Q: What does DFT-HSE06 give for a Ni_{Ga} center in gallium antimonide (total spin moment of 2 μB in the -1 charge state and 1 μB in the -2 charge state) (remark: from an extrapolated curve; such barriers missed their lab check, and real ones can be far lower)?
A: The ΔE_b for hole capture, q = -2 (classical, from potential energy curves along the configuration coordinate) is 0.51 eV.